Calculated properties

[DFT (r2SCAN)] CuCrS2 (space group R3m): heat of formation = -0.77 eV/atom
[DFT (r2SCAN)] trigonal Mg2NBr (space group P-3m1, #164): heat of formation = -0.94 eV/atom